First-principles data

Ga4PbSi (R3m); MACE-MPA-0 (machine-learned potential); ΔE_f: 0.1 eV atom⁻¹
anhydrite (calcium sulphate) (Cmcm); SevenNet-0 (machine-learned potential); ΔE_f: -2.2 eV atom⁻¹; vs measured: formation enthalpy -1432.7 kJ/mol (298 K)
WTe2 (Pa-3); rVV10; ΔE_f: 0.5 eV atom⁻¹; vs measured: WTe2 (Pmn21): formation enthalpy -38 kJ/mol, or -0.131 eV/atom (single crystal, 298.15 K, fluorine combustion calorimetry)
WMoN2 (P-6m2); WC (remark: doubtful: it includes the strain energy of another functional's geometry); ΔE_f: -0.4 eV atom⁻¹
YSc2Cr9 (R-3m); PBE; ΔE_f: 0.2 eV atom⁻¹
La2NiTiO6 (Fm-3m); PBEsol (remark: not the ground state); ΔE_f: -2.9 eV atom⁻¹
Ta2Zr3CN4 (I4/mmm); PET-MAD-S 1.6 (machine-learned potential); ΔE_f: -1.4 eV atom⁻¹
MgZnO2 (R-3m); LDA (remark: doubtful: it includes the strain energy of another functional's geometry); ΔE_f: -2.3 eV atom⁻¹
AuCd3 (Pm-3m); PET-OMAD-S (machine-learned potential); ΔE_f: -0.1 eV atom⁻¹
Ta2WSi6 (C222); r2SCAN+rVV10 (remark: doubtful: it includes the strain energy of another functional's geometry); ΔE_f: -0.4 eV atom⁻¹
RbF (rubidium fluoride) (F-43m); PBE+D3(BJ); ΔE_f: -2.6 eV atom⁻¹; vs measured: RbF (Fm-3m): formation enthalpy -549.3 kJ/mol (298 K)
cubic perovskite lead hafnate, input space group Pmmm, No. 47; PBEsol; ΔE_f: -2.6 eV atom⁻¹
La2RhCuSb4 (P-4m2); PBE (remark: doubtful: it includes the strain energy of another functional's geometry); ΔE_f: -0.7 eV atom⁻¹
In2O3 (indium(III) oxide) (R-3); PBE; ΔE_f: -1.5 eV atom⁻¹; vs measured: In2O3 (Ia-3): formation enthalpy -221.3 kcal/mol (298 K)
Ga3Al2Sb5 (Imm2); PET-MAD-S 1.6 (machine-learned potential); ΔE_f: -0.2 eV atom⁻¹
Ge2CO2 (I-4m2); LDA; ΔE_f: -0.8 eV atom⁻¹